Q: What does GGA-PBEsol give for Na2SnF6 [P-31m] (on the lattice of Na2TiF6)?
A: The static dielectric constant is 4.9.

Q: What does r²SCAN+D3(BJ) give for HfSnSe3S [Cm]?
A: The formation energy is -1.05 eV per atom.

Q: What does GGA-PBEsol give for rutile germanium(IV) oxide [P42/mnm] (-2.25% biaxial strain in the (110) plane, other dimensions held)?
A: The energy relative to the unstrained cell is 21.49 meV/atom and the mean in-plane stress, positive in tension is -17.20 GPa.

Q: What does HSEsol give for ZnYSn2 [P4/mmm]?
A: The lowest optical phonon at the zone centre (negative if imaginary) is 78.26 cm⁻¹.

Task: estimate the GGA-PBEsol result for PdIn [Pm-3m] (-1% biaxial strain in the (111) plane).
Answer: lowest optical phonon at the zone centre (negative if imaginary) 138.2 cm⁻¹

Q: What does optB88-vdW give for SrAu2Al3 [P6/mmm]?
A: The formation energy is -0.59 eV per atom.

Task: estimate the r²SCAN+D3(BJ) result for 1T-ZrTe2 [P-3m1] (remark: without LO-TO splitting).
Answer: highest zone-center phonon 217 cm⁻¹

Task: estimate the DFT-LDA result for SnPbCdO2Cl2 [Cm].
Answer: volume 19.9 Å³ per atom